Calculated properties

LDA run on orthorhombic Sb2Se3 (diantimony triselenide) (Pnma), 2D slab, 2 layers finished: calculated smallest valence-to-conduction band gap at the same k-point = 0.800 eV; vs expt.: bulk Sb2Se3 (orthorhombic, Pnma): smallest direct gap = 1.17 eV (298 K)
r2SCAN run on orthorhombic ordered Sn0.75Ge0.25O2 (Cmmm), neutral Ge-on-Sn antisite defect (Ge_Sn) (site 1 of 2), 48-atom cell, from the pure elements finished: formation energy = 0.62 eV